tetragonal NaAgSe (P4/nmm, No. 129), -0.75% biaxial strain in the (001) plane by PBE => energy relative to the unstrained structure 0.443 meV per atom, average in-plane stress (σxx + σyy)/2 (tensile > 0) -0.454 GPa
orthorhombic YNbO₄ (Pmc2₁, No. 26) by PBE => heat of formation -3.05 eV atom⁻¹
cubic TiO₂ (Fd3̄m, No. 227), +0.75% biaxial strain in the (001) plane by GW (G₀W₀@PBE) => calculated E_gap 5.65 eV [observed: unstrained TiO2 (phase not stated): band gap = 3.0 eV (bulk)]
monoclinic ordered In₀.₅Al₁.₅O₃ (Pm, No. 6) by PBEsol => me* 0.50 m₀